First-principles data

Zn diffusion along the Σ13 (31-40)[0001] symmetric tilt grain boundary in hcp Ru by DFT (PBEsol) (remark: the same calculation in r2SCAN missed its lab check) => segregation energy relative to the most stable site in bulk Ru (negative = favourable) -0.83 eV